Within HSE06//r²SCAN+rVV10, amorphous HfO2 with 0.8 oxygen atoms per nm² of its clean surface exchanged for bromine at 2 Br per O (surface unit cell of 1.20 nm²) (remark: one patch of a glass that a learned potential made) is found to have a shift of the vacuum level from the unmodified surface (against the potential deep in the slab) of 0.54 eV.

monolayer MoS2, after replacing 2.9 S per nm² by F (1.40 nm² cell) was studied in r²SCAN+rVV10, where its shift of the vacuum level from the unmodified surface (against the potential deep in the slab) equals 0.12 eV.

Within HSE06//r²SCAN+rVV10, a rearranged form of bare β-Si3N4(0001), after replacing 2 N by 3 O at 5.3 places per nm² (surface unit cell of 1.50 nm²) (remark: a rebuilt layer, which a real surface needn't reach; the slab may be too thin) is found to have a shift of the vacuum level from the unmodified surface (against the potential deep in the slab) of 1.25 eV.

Within r²SCAN+rVV10, originally adsorbate-free Ge(100) with buckled dimer rows in p(2×2) order, with 3.1 Br nm⁻² added by adsorption (surface unit cell of 1.28 nm²) (remark: this method missed its lab check on level shifts) is found to have a shift of the vacuum level from the unmodified surface (against the potential deep in the slab) of 0.74 eV.

α-cristobalite SiO2(101) with 4.9 single silanols per nm², after adsorbing 1.2 HF per nm² (1.63 nm² cell) was studied in HSE06//r²SCAN+rVV10, where its shift of the vacuum level from the unmodified surface (against the potential deep in the slab) equals 0.32 eV.

initially bare rutile TiO2(110), after adsorbing 5.2 HCl per nm² (1.15 nm² cell) was studied in rev-vdW-DF2//r²SCAN+rVV10 (remark: a rebuilt layer, which a real surface needn't reach; sensitive to the slab's thickness), where its shift of the vacuum level from the unmodified surface (against the potential deep in the slab) equals 0.39 eV.

Within RPBE//r²SCAN+rVV10, hydroxylated rutile SnO2(110), with 4.7 terminal OH and 4.7 bridging OH per nm², after replacing 7.0 OH per nm² by Cl (surface unit cell of 1.29 nm²) (remark: sensitive to the slab's thickness) is found to have a shift of the vacuum level from the unmodified surface (against the potential deep in the slab) of 1.08 eV.

HF-dosed m-ZrO2(-111), initially clean, at an uptake of 1.5 HF nm⁻² (surface unit cell of 1.33 nm²) was studied in rev-vdW-DF2//r²SCAN+rVV10, where its shift of the vacuum level from the unmodified surface (against the potential deep in the slab) equals -0.22 eV.